Computed values

When orthorhombic K1 O6 S1 V1 in P212121 (+5.4% shear strain between [100] and [010]) is calculated with DFT-LDA, the hole conductivity effective mass (directional harmonic mean) is 5.075 m_0, the strain energy per atom is 1.829 meV/atom and the shear stress is 0.825 GPa.

We ran DFT (PBE) on trigonal Hf1 O6 Zr2 in P-3m1 (on the lattice of Zr2TiO6) and found that its hole conductivity effective mass (directional harmonic mean) is 0.711 m_0.

We ran DFT (PBE) on SnSiO4 in P-3m1 (remark: doubtful) and found that its hole conductivity effective mass (directional harmonic mean) is 2.416 m_0.

We ran r2SCAN meta-GGA on tetragonal Ge1 Lu1 Nb1 O8 Si1 in I-4m2 and found that its hole conductivity effective mass (directional harmonic mean) is 4.541 m_0.